Computed values

At the r2SCAN on HSE06 geometries level, the complex formed by a Ga atom occupying an Al lattice site and an Al vacancy (GaAl–VAl) in corundum (Al₂O₃) (charge -1, spin 1, about C1 symmetry, nucleus: Al with 6 O at 1.83 to 1.96 Å, 8.25 Å from the atom with the most spin) (remark: the isotropic part lacks core polarization) shows an isotropic ²⁷Al hyperfine coupling a of -11.6 MHz and an axial ²⁷Al hyperfine coupling b (A∥ = a + 2b) of 0.53 MHz.